Simulation summary

compound	case	functional	remark	ZPE correction to ΔE_rxn (relative to the separated gas molecule and glass) [eV]
amorphous Al2O3	reaction Al-O + HF → Al-F + H-O of one molecule with one Al-O bond, at one 1.79 Å bond picked as typical, with the attacked Al bonded to 4 O, and the leaving O to 3 Al at angles of 125° and 134° to the bond	r²SCAN+rVV10	a learned potential made the glass; other bonds change too; the molecule falls apart with no barrier; the attacked bond doesn't fully break	0.13